DFT results

CsCl-type BePd; PW91 (remark: doubtful); density of states within about 0.4 eV of the Fermi level: 0.342 states/eV per atom